First-principles data

crystal	space group	system	theory	remark	result
Y adatom on free-standing single-layer 1H-MoS2 containing three empty S columns about one ring	-	-	RPBE on r2SCAN+rVV10 geometries	the same calculation in r2SCAN+rVV10 missed its lab check	binding energy (at its deepest site, against the free atom, positive if bound) 5.69 eV; energy relative to the free atom (at the transition state for passing through) -2.25 eV; energy relative to an adatom on the pristine sheet (at its deepest site) -3.90 eV; energy relative to an adatom on the pristine sheet (at the transition state for passing through) -0.46 eV
amorphous Ta2O5 with 4.7 OH/nm²	-	reaction C5H13O3Si* + H* → C5H14O3Si at a full inhibitor layer of trimethoxy(propyl)silane (bound by Si(nPr)(OMe)3 + H* → SiC5H13O2* + CH4O; 1.6 per nm²), 1.27 nm² surface unit cell	transition-state theory on ωB97M-V//r2SCAN+rVV10	r2SCAN+rVV10 missed its lab check on layers' densities and losses; a higher saddle may lie on the way; one patch of a glass that a learned potential made; other bonds change too; the loss may only thin the layer; the slab has a lower form	log10 of the net rate per site in s⁻¹, ignoring competing reactions (150 °C) -7.8; log10 of the net rate per site in s⁻¹, ignoring competing reactions (250 °C) -2.3; log10 of the net rate per site in s⁻¹, ignoring competing reactions (350 °C) 0.9; log10 of the net rate per site in s⁻¹, ignoring competing reactions (450 °C) 2.5
sphalerite-structure Ga0.75Sc0.25N:Al (8.33 at.% of cations)	-	zero pressure, one Ga32Sc12Al4N48 SQS	r2SCAN+rVV10	-	lattice constant a 4.573 Å
ZnInGaO4	R3m, rhombohedral	Sn on the In site, ordered structure, charge state +1, phonon-carrier scattering neglected, defect concentration 1×10²⁰ cm⁻³, directionally averaged	PBEsol (partly with r2SCAN force constants) + T-matrix and Boltzmann transport	the same calculation in r2SCAN missed its lab check on dopants that give free carriers; the real, disordered material conducts heat much less well	lattice thermal conductivity at 300 K (with only the defect's mass change) 23.2 W/(m K)
H2S adsorbed on hydroxylated MgO(111), with 13.1 bridging OH per nm²	-	molecular adsorption, coverage 1.09 nm⁻²	r2SCAN+rVV10	-	net Bader charge on the adsorbate -0.06 e; vacuum level shift on adsorption 0.83 eV
Si–N bond-breaking reaction between H3PO4 and Si(NHSiH3)(NH2)2-NH2 (silicon nitride in the cluster approximation) under aqueous conditions	-	extra explicit waters: 3, etchant: 1 M, mechanism: associative	r2SCAN-D4/SMD//B3LYP-D4	this method missed its lab check; the change with temperature is unreliable; ωB97M-V's Si-N barriers are far below those from measured etch rates	log10 of the Eyring rate per bond in s⁻¹ (80 °C, 1 mol/L of etchant) 7.4; log10 of the Eyring rate per bond in s⁻¹ (160 °C, 1 mol/L of etchant) 8.5
(10-10) face of GaN with no preadsorbed species	-	etch step (*N)2(*NCl)GaCl → the surface without it + GaCl(g) (GaCl leaving; once the site has reacted with 1 Cl2), 0.99 nm² supercell	HSE06-D3(BJ)//r2SCAN+rVV10	not checked against measurements; it's only for a move to another site; the product is barely a minimum	reaction energy (to the adsorbed products, before desorption) 3.49 eV
interstitial hydrogen just below the silicon-terminated (111) surface of C54-phase TiSi2	-	axes a < b < c, 1.5 H atoms/nm², most stable site 2.15 to 4.3 Å deep	RPBE on rescaled rev-vdW-DF2 geometries	the same calculation in rev-vdW-DF2 missed its lab check on pure metals; the clean surface is partly reconstructed	absorption energy (H taken from gaseous ½ H2, negative if exothermic) 0.72 eV; energy relative to H on the surface 0.87 eV
gas-phase dissociative electron attachment e⁻ + W(vinyl)Cl5 → W(vinyl)Cl4⁻ + Cl	-	-	B2GP-PLYP-D3(BJ)//ωB97X-D3(BJ)	not checked against measurements	thermochemical threshold energy at 0 K -0.82 eV
gas-phase insertion Al(CH3CH(CH3)O)(CH3)2 + SiCl2 → Al(CH3CH(CH3)O)(SiCl2CH3)(CH3)	-	-	PBE0-D3(BJ)//ωB97X-D3(BJ)	-	reaction enthalpy at 298 K -172.0 kJ/mol
In-Ga-Zn oxide (amorphous, 1:1:2 metal atomic ratio)	-	O atom (bonded to 1 In, 1 Ga and 1 Zn at 1.82 to 2.05 Å), quenched structure 6, no defects	HSE06 on r2SCAN geometries	such values missed their lab check; a learned potential made the glass; the sign means little, as η is near 1	quadrupole coupling C_Q of ¹⁷O 5.08 MHz
gas-phase DEA channel GaCl3(thf) + e⁻ → Cl⁻ + GaCl2(thf)	-	thf: tetrahydrofuran	ωB97M-V//ωB97X-D3(BJ)	not checked against measurements	thermochemical threshold energy at 0 K 0.91 eV
gas-phase reaction Os(CO)5 → Os(CO)4 + CO	-	-	a collision-limit estimate on r2SCAN-D4//PBE0-D3(BJ)	not checked against measurements	log10 of an upper bound on the high-pressure rate constant in s⁻¹ (200 °C) -3.4; log10 of an upper bound on the high-pressure rate constant in s⁻¹ (300 °C) 0.4; log10 of an upper bound on the high-pressure rate constant in s⁻¹ (400 °C) 3.0
SiHI2 adsorbed on Si-terminated tetragonal MoSi2(112) precovered with 12.1 O per nm²	-	1.24 nm² cell	r2SCAN+rVV10//rev-vdW-DF2	the same calculation in rev-vdW-DF2 missed its lab check on clean surfaces; the surface itself rearranges; an adsorbed state may be short-lived; the layer has a lower arrangement that the search missed; may include a further rebuilding of the surface	change in adsorption energy from the clean surface (positive if weaker) 0.64 eV
hydrolytic Si–N scission by liquid H2O in a Si(OH)3-NHSi(OH)3 cluster representing silicon nitride	-	in pure water, 3 extra waters treated explicitly, associative pathway other than the most favorable one found	PBE0-D3(BJ)/SMD//B3LYP-D4	this method missed its lab check; ωB97M-V's Si-N barriers are far below those from measured etch rates	Gibbs energy barrier at 25 °C (largest rise from the reactants or any minimum reached first) 66.3 kJ/mol
CoSi	P2_13, cubic	freestanding 1.1-nm-thick (100)-oriented thin film, 20-atomic-layer slab, Co/Si termination on both sides, each cleaved 0.87 Å above the next Co/Si layer, in-plane current along the more conductive <100> direction at 300 K	PBEsol on rescaled r2SCAN geometries	not checked against measurements; functionals differ widely on its moments	ballistic conductance per width 5.02 G₀/nm; ballistic conductance per cross-sectional area 0.355 ×10¹⁵ S/m²; ratio to the bulk's ballistic conductance per area 4.69; ratio to the bulk's conductivity (at the same constant relaxation time) 3.69